Simulation summary

crystal & symmetry & method & E$_{onset}$ (direct absorption, α = 1/μm) [eV] & calculated absorption edge offset above E$_g$ [eV] & E$_{onset}$ (direct absorption, α = 10/μm) [eV] & direct absorption coefficient at 589 nm [per μm] & limiting efficiency of a 0.5-micrometre-thick solar cell based on the direct absorption spectrum [%] \\
\hline
Cu$_3$MgO$_6$H$_6$Cl$_2$ & P$\bar{3}$m1 & r2SCAN+rVV10 shifted to the HSE06 gap & 4.19 & 0.38 & 5.19 & 0.00 & 0.0 \\